DFT results

We ran RPBE ΔSCF on r²SCAN+rVV10 geometries on a surface Ti atom (bonded to 5 N, and to Si of the adsorbate; 0.1 Å below the adsorbate-free surface's top heavy atom; one of 2 alike) beside the adsorbed product of the step Si2Cl6 → SiCl3* + SiCl3* (SiCl3 = trichlorosilyl) on clean TiN(100) (adsorbed at a surface density of 0.86 × 10¹⁴ per cm²) (remark: its lab check passed, but had no case like this; the product may have lower forms) and found that its Ti 2p3/2 binding energy shift relative to the substrate peak is -0.01 eV.

When a Ti atom (bonded to 4 Cl, and to N and 2 Ta of the surface) of intact adsorbed TiCl4 on bare cubic TaN(100), distorted (coverage 0.65 per nm²) is calculated with r²SCAN ΔSCF on r²SCAN+rVV10 geometries (remark: not checked against measurements; the thin slab distorts; the surface is metastable, as it has a lower form; the slab is probably too thin, so it may be 0.4 eV off; less sure for a transition metal in a compound), the Ti 2p3/2 BE shift from Ti with 4 bonded Cl neighbors in TiCl$_4$ vapor (WF of the adsorbate-free surface added) is -7.20 eV, the initial-state Ti 2p3/2 binding energy shift (vs. Ti bound to 4 Cl in gaseous TiCl$_4$, work function of the adsorbate-free surface added) is -3.44 eV and the final-state (FS) term of the Ti 2p3/2 CLS (ref. Ti bound to 4 Cl in TiCl$_4$ gas, adsorbate-free surface WF added) is -3.76 eV.

When a Ti atom (in C2H7O3Ti; bonded to 3 O, and to 2 O of the surface) of the adsorbed product of the step O-Ti(OMe)3* + H2O → O-Ti(OH)(OMe)2* + MeOH (earlier: Ti(OMe)4 monomer binds at O-H and loses OMe as MeOH) on hydroxylated (001) surface of anatase TiO$_2$ with 4.7 terminal OH groups per nm² (adsorbed at a surface density of 0.78 × 10¹⁴ per cm²) is calculated with HSE06 ΔSCF on r²SCAN+rVV10 geometries (remark: not checked against measurements; the real surface's full reconstruction is left out; the product may have lower forms; less sure for a transition metal in a compound), the core-level Ti 2p3/2 binding-energy shift (relative to Ti bonded to 4 O in gaseous Ti(OMe)4) is 0.48 eV.

When a surface Ti atom (bonded to 8 Si, and to O of the adsorbate; 0.1 Å above the adsorbate-free surface's top heavy atom) beside reacted W(CO)6 (split into C6O5W (on Si and Ti) and O (on Si and Ti)) on pristine (001) facet of C54-type TiSi$_2$ (adsorbed at a surface density of 0.64 × 10¹⁴ per cm²) is calculated with RPBE ΔSCF on r²SCAN+rVV10 geometries (remark: its lab check passed, but had no case like this; the thin slab distorts; the surface is metastable, as it has a lower form; other products may be lower), the Ti 2p3/2 binding energy shift relative to the substrate peak is 0.54 eV.

When a Ti atom (in ClTi; bonded to Cl, and to 3 O of the surface) of the adsorbed product of the step O-H* + (O)2TiCl2* → (O)3TiCl* + HCl (earlier: TiCl4 binds at O-H and loses Cl as HCl, then the grafted group loses Cl as HCl to another O-H) on surface-hydroxylated (0001) α-Al$_2$O$_3$ (areal density of bridging OH = 15.3 nm⁻²) (adsorbed at a surface density of 0.73 × 10¹⁴ per cm²) is calculated with r²SCAN ΔSCF on r²SCAN+rVV10 geometries (remark: not checked against measurements; the product may have lower forms; less sure, as electrons probably drifted into a level that the hole pulls down; less sure for a transition metal in a compound), the XPS chemical shift of Ti 2p3/2 vs. Ti bonded to 4 Cl in TiCl$_4$(g) is -3.72 eV and the screening term in ΔE$_B$(Ti 2p3/2) relative to Ti bound to 4 Cl in TiCl$_4$(g) is -0.70 eV.

We ran RPBE ΔSCF on r²SCAN+rVV10 geometries on a Ti atom (bonded to 4 F, and to O of the surface) of intact adsorbed TiF4 on p(2×2)-O/Ir(111) (0.25 ML, fcc hollow) (adsorbed at a surface density of 0.98 × 10¹⁴ per cm²) (remark: not checked against measurements; partly dissociated, with a bond stretched by over 18%; a bond of the surface opens; less sure for a transition metal in a compound) and found that its Ti 2p3/2 BE shift from Ti with 4 bonded F neighbors in TiF$_4$ vapor (WF of the adsorbate-free surface added) is -5.33 eV.